{"compound": "TiTaFePt", "space_group": "F-43m, cubic", "system": "using the TiTaFeCo cell parameters", "method": "r²SCAN+rVV10", "total magnetic moment per atom [μB per atom]": 0.38}
{"compound": "Cs2SrClI3", "space_group": "Immm, orthorhombic", "system": "using the Cs2CaClI3 cell parameters", "method": "r2SCAN meta-GGA", "compression modulus [GPa]": 20}
{"compound": "Nb2PtCo3", "space_group": "R-3m, rhombohedral", "system": "uniaxial [1-100] strain of +2%", "method": "rSCAN", "average DOS within approximately ±0.2 eV of the Fermi level [states/eV per atom]": 1.443}
{"compound": "CuSiP2", "space_group": "I-42d, tetragonal", "system": "uniaxial [100] strain of -2.4%", "method": "r2SCAN meta-GGA", "average DOS within approximately ±0.2 eV of the Fermi level [states/eV per atom]": 0.517, "energy relative to the unstrained structure [meV atom⁻¹]": -0.087, "stress along the uniaxial loading direction (positive for tension) [GPa]": -0.155}